Computed values

CuPt-ordered InP₀.₅As₀.₅, biaxial ε_∥ = +3%, (101̄0) plane
functional: HSE06
theoretical energy gap: 0.36 eV

HfZrTiO6 (space group P3m1)
functional: CHGNet 0.3.0 (machine-learned potential)
volume per atom: 10.6 Å³/atom

trigonal ordered Hg₀.₅Mg₀.₅S (space group P3m1), -1% [0001] uniaxial strain
functional: PBE
volume per atom: 24.9 Å³/atom

orthorhombic Ti₃SrBa₂O₉ (space group Cmmm)
functional: PBEsol
remark: doubtful
hole effective mass (harmonic mean over directions): 1.128 m_e